Calculated properties

## intermetallic LaHfPd2Ga2 in P-3m1, #164
PBEsol+SOC results
density of states within about 0.2 eV of the Fermi energy: 0.862 states/eV per atom

## Nb2MoO8 in P1, +1.6% biaxial strain in the (001) plane
PBEsol results
static dielectric constant: 21

## palladium platinum bromide PdPtBr6 in R-3, #148
HSE06 results
remark: doubtful: a missing or small moment may come from starting with too little spin, or none
ΔEf: -0.3 eV atom⁻¹

## InGaAlBSb4 in I-4, #82
PBEsol results
hole effective mass (harmonic mean over directions): 0.086 m_0
isotropic shear modulus μ (Hill approximation): 33.09 GPa
Young's modulus E in the Hill approximation: 83.55 GPa
C11: 91.21 GPa
C12: 43.01 GPa

## CaLaAuZn in F-43m
vdW-DF-cx results
mean atomic volume: 24 Å³/atom

## radium gold indium oxide Ra2AuInO4 in P4/mmm, #123
PET-MAD-S 1.6 (machine-learned potential) results
remark: without LO-TO splitting
maximum zone-center phonon frequency (no LO-TO splitting): 583 cm^-1

## intermetallic Ba2SnBi in P4/mmm, #123
HSE06 results
mean atomic volume: 38 Å³/atom

## CaBiSe3 in C2/m
HSE06 results
mean atomic volume: 31 Å³/atom

## vanadium gold copper carbide V4AuCuC2 in P-6m2, #187
PBEsol results
incompressibility: 202 GPa

## GeSi3 in R3m, #160, +1.6% biaxial (0001) strain at constant perpendicular cell length
Tersoff (force field) results
energy relative to the unstrained structure: 7.330 meV per atom
average in-plane stress (tensile positive): 3.439 GPa

## calcium zinc aluminum germanide Ca3ZnAl3Ge2 in P-62m, #189
r2SCAN results
bulk resistivity at room temperature: 57 μΩ cm

## Sr4ZnCdP2As2 in Pm, #6
TASK results
calculated band gap Eg: 1.5 eV

## hafnium ruthenium vanadium nitride HfRuVN3 in Imm2, #44
r2SCAN results
remark: doubtful: a missing or small moment may come from starting with too little spin, or none
ΔEf: -0.9 eV atom⁻¹

## magnesium cadmium telluride MgCd3Te4 in Amm2, #38
r2SCAN results
lattice parameter a: 4.626 Å
lattice parameter b: 9.241 Å
cell length c: 13.05 Å
crystal density: 5.189 g/cm3
mean nearest-neighbor separation: 2.820 Å

## intermetallic Ta6NiPt in Pm-3, #200
r2SCAN results
remark: doubtful: the average over energy may be far from the value at the Fermi level itself, and can even change the other way
density of states within about 0.4 eV of the Fermi energy: 0.936 states/eV per atom

## intermetallic Hf6Mn3Ni2Ir in Immm, #71
LDA results
remark: doubtful: it includes the strain energy of another functional's geometry
enthalpy of mixing ΔH_mix from the Fm-3m end members Hf2MnIr and Hf2MnNi: 9.236 meV per atom

## hafnium titanium niobium nitride Hf2TiNbN in P4/mmm, #123
MS-PBEl results
density of states within about 0.2 eV of the Fermi energy: 0.600 states/eV per atom

## intermetallic MnAl in Pm-3m, #221
HSE06 results
calculated band gap Eg: 0.0 eV

## sodium chromium titanium sulfide NaCrTiS4 in Cm, #8, external pressure of 2.5 GPa
LDA results
maximum local spin moment: 2.519 μB

## calcium copper gold oxide Ca2CuAuO4 in P4/mmm, #123
HSE06 results
remark: without LO-TO splitting
maximum zone-center phonon frequency (no LO-TO splitting): 826 cm^-1

## intermetallic YCu2Ga3 in P6/mmm, #191
r2SCAN results
mean atomic volume: 16 Å³/atom

## Mn3Si in P63/mmc, on the lattice of Mn3Ge
SevenNet-0 (machine-learned potential) results
remark: without LO-TO splitting
maximum zone-center phonon frequency (no LO-TO splitting): 274 cm^-1

## Au2Al3 in P-3m1, on the lattice of Pt2Al3
r2SCAN results
ρλ product along [001]: 17.34 10⁻¹⁶ Ω m²

## intermetallic Hf6Nb2CrIn3 in Cmmm, #65
PBEsol results
ΔEf: -0.1 eV atom⁻¹